Si₄₀O₇₀ model of amorphous SiOₓ with x = 1.75, reaction Si-Si + HBr → Si-Br + H-Si of one molecule with one Si-Si bond, at one 2.32 Å bond picked for a low transition state, with the attacked Si bonded to 3 O and 1 Si, and the leaving Si to 3 O and 1 Si at angles of 104°, 114° and 115° to the bond
functional: r2SCAN+rVV10
remark: the glass is a bond-switching model; other bonds change too
zero-point vibrational energy (ZPVE) correction to the saddle-point energy relative to the free molecule and the gas-free glass: 0.02 eV
change in zero-point energy on reaction (from the free molecule and the empty glass): 0.10 eV